Computed values

With optB86b-vdW on r2SCAN geometries, we obtain for dissolved W in AlNi [Pm3̄m, #221] (rich limits from the elemental reference phases or the onset of spontaneous vacancy formation, neglecting secondary compound phases) (remark: the same calculation in r2SCAN missed its lab check; this route is in doubt) an equilibrium activation energy for diffusion by the Ni vacancy mechanism, relative to its most stable site (Ni-rich limit) of 5.14 eV and an activation energy for Ni-vacancy-mediated diffusion at equilibrium under Al-rich conditions, referenced to the most stable site of 2.51 eV.